Compound & System & Functional & Remark & Binding energy (positive if bound) relative to 2 separate atoms of interstitial H 4.1 Å into the amorphous SiO2 (Fermi level at the VBM of 4H-SiC) [eV] & Binding energy (positive if bound) relative to 2 separate atoms of interstitial H 4.1 Å into the amorphous SiO2 (Fermi level at mid-gap of 4H-SiC) [eV] & Binding energy (positive if bound) relative to 2 separate atoms of interstitial H 4.1 Å into the amorphous SiO2 (Fermi level at the CBM of 4H-SiC) [eV] \\
\hline
an O vacancy with added 2 H near the interface of SiO2 on the polar faces of 4H-SiC & 5.0 Å into the amorphous SiO2 from interface 1, the Si face, (0001), of 4H-SiC against SiO2 & DFT (r2SCAN) & one site in one model; not checked against measurements & 1.42 & 4.02 & 3.77 \\